DFT results

Cadmium replacing titanium in tetragonal SrTiO$_{3}$ (I4/mcm) (charge -1, spin 1/2, about C1 symmetry, nucleus: Ti with 6 O at 1.87 to 2.05 Å, 2.02 Å from the atom with the most spin) was studied in DD-PBE0 on HSE06 geometries (remark: this charge is never the stable one; some of the distortion may be the host's own), where its A$_{iso}$(⁴⁷Ti) equals 4.10 MHz, its dipolar hyperfine constant T for ⁴⁷Ti (A∥ = a$_{iso}$ + 2T) equals 0.15 MHz, its C$_{Q}$(⁴⁷Ti) equals -26.3 MHz and its net spin within the atom's Voronoi cell equals -0.027 electrons.
Y on Ti's site next to interstitial H in anatase TiO2 (I41/amd) (charge +1, spin 1/2, about Cs symmetry, nucleus: Ti with 6 O at 1.82 to 2.13 Å, 2.13 Å from the atom with the most spin) was studied in r²SCAN on HSE06 geometries (remark: a lower, rearranged state exists; in a test radical the isotropic part was over 25% off the all-electron value), where its A$_{iso}$(⁴⁷Ti) equals 4.00 MHz and its dipolar hyperfine constant T for ⁴⁷Ti (A∥ = a$_{iso}$ + 2T) equals -0.18 MHz.
Within DD-PBE0 on HSE06 geometries, the aluminum–titanium complex (Al$_{Hf}$–Ti$_{Hf}$) in m-HfO$_{2}$ (charge 0, spin 1/2, about C1 symmetry, nucleus: Ti with 7 O at 1.89 to 2.31 Å, part of the defect, 2.24 Å from the atom with the most spin) (remark: transition-metal guests' couplings missed their lab check; a lower, rearranged state exists) is found to have an A$_{iso}$(⁴⁷Ti) of 2.24 MHz and a dipolar hyperfine constant T for ⁴⁷Ti (A∥ = a$_{iso}$ + 2T) of -0.11 MHz.
The oxygen–titanium complex (O$_{N}$–Ti$_{Al}$) in AlN (charge 0, spin 1, about Cs symmetry, nucleus: Ti with 3 N at 2.06 to 2.14 Å and 1 O at 2.16 Å, part of the defect and with the most spin) was studied in r²SCAN on HSE06 geometries (remark: transition-metal guests' couplings missed their lab check; much of the isotropic part may be the PAW potential's error; the orbital term is left out, and may be large; in a test radical the isotropic part was over 25% off the all-electron value), where its A$_{iso}$(⁴⁷Ti) equals 14.4 MHz.
The aluminum–titanium complex (Al$_{Hf}$–Ti$_{Hf}$) in ordered Hf$_{0.5}$Zr$_{0.5}$O$_{2}$ (Pc) (polar orthorhombic phase, Hf and Zr in alternate (001) planes, charge 0, spin 1/2, about C1 symmetry, nucleus: Ti with 7 O at 1.84 to 2.71 Å, part of the defect, 2.71 Å from the atom with the most spin) was studied in DFT-HSE06 (remark: transition-metal guests' couplings missed their lab check; a lower, rearranged state exists), where its A$_{iso}$(⁴⁷Ti) equals 0.97 MHz and its dipolar hyperfine constant T for ⁴⁷Ti (A∥ = a$_{iso}$ + 2T) equals -0.07 MHz.
Ti on Mg's site next to a vacancy of Mg in MgO (Fm-3m) (charge +1, spin 1/2, about Cs symmetry, nucleus: Ti with 6 O at 1.87 to 2.11 Å, part of the defect, 4.57 Å from the atom with the most spin) was studied in DD-PBE0 on HSE06 geometries (remark: transition-metal guests' couplings missed their lab check; HSE06, which gave the structure, may spread the hole too far), where its A$_{iso}$(⁴⁷Ti) equals -0.01 MHz and its dipolar hyperfine constant T for ⁴⁷Ti (A∥ = a$_{iso}$ + 2T) equals -0.04 MHz.